First-principles data

ordered GaSb0.5As0.5 (space group Ima2) was studied in DFT (PBEsol) (remark: doubtful: a label or description may not fit the structure that was computed), where its E − E(Cmmm ordering) equals 14.46 meV per atom.